Simulation summary

1. Sb3Te2S2 (C2/m, monoclinic): r2SCAN+rVV10 density of states at the Fermi level with spin-orbit coupling 0.25 per eV per atom